Computed values

1. Rh8Al5Ga3 (space group P1, No. 1): DFT-r2SCAN energy of mixing from RhAl and RhGa in the P213 structure 0.791 meV/atom